[r²SCAN] Ag2SiS3 (No. 15): volume = 21 Å³/atom
[OFR2] Mg2NaCsAs2 (No. 99): volume = 28 Å³/atom
[PET-OMat-S (machine-learned potential)] GaInCu2Se3S (No. 8): volume = 23 Å³/atom
[PET-MAD-S 1.6 (machine-learned potential)] Si7C (No. 25), -2.4% strain applied along the [010] axis: volume = 17 Å³/atom
[LDA] AgBC4N4 (P-43m), +0.75% uniaxial strain along [111]: volume = 18 Å³/atom
[r²SCAN] Al2AuAgO4 (No. 187), +3% strain applied along the [0001] axis: volume = 11 Å³/atom
[r²SCAN] NbZnF6 (No. 149): volume = 13 Å³/atom
[SevenNet-l3i5 (machine-learned potential)] SnAu2Sr2 (No. 12): volume = 28 Å³/atom